PBEsol gives orthorhombic Ba2 Bi1 Sb2 (space group Immm) a N(E) within ~0.2 eV of EF of 0.436 states/eV per atom.
LDA predicts that hexagonal titanium(II) oxide (space group P-62m) (-0.8% biaxial strain in the (10-10) plane) has a N(E) within ~0.2 eV of EF of 0.141 states/eV per atom, a total energy per atom referenced to zero strain of 2.024 meV atom⁻¹ and a mean biaxial stress (tension positive) of -4.175 GPa.
r2SCAN gives tetragonal Ge1 Hf4 Ni1 (space group I422) (remark: doubtful: the average over energy may be far from the value at the Fermi level itself, and can even change the other way) a N(E) within ~0.2 eV of EF of 1.090 states/eV per atom.
MS-B86bl gives orthorhombic Si2 Sn1 (space group Imma) (-2.25% biaxial strain in the (001) plane, other dimensions held) a N(E) within ~0.2 eV of EF of 0.124 states/eV per atom.
vdW-DF-cx predicts that ScSe (space group P-6m2) has a N(E) within ~0.2 eV of EF of 1.382 states/eV per atom, an average Fermi velocity of 2.275 10⁵ m/s and an E − E(P63/mmc) of 103.4 meV atom⁻¹.
optB88-vdW gives orthorhombic ordered Hf0.5Ti0.5Si (space group Amm2) a N(E) within ~0.2 eV of EF of 0.315 states/eV per atom and an average Fermi velocity of 3.602 10⁵ m/s.
LDA+SOC gives Heusler Co2MnGa (+0.8% uniaxial strain along [110]) a N(E) within ~0.2 eV of EF of 0.591 states/eV per atom, a largest on-site spin moment of 2.596 Bohr magnetons and a maximum absolute local orbital moment of 0.018 Bohr magnetons. In experiments on unstrained Co2MnGa (L21, Fm-3m), the ordered moment is 3 μB (for Mn).
r2SCAN+D3(BJ) predicts that CsAgF5 (space group C2/m) (on the lattice of FrAgF5) has a N(E) within ~0.2 eV of EF of 0.074 states/eV per atom.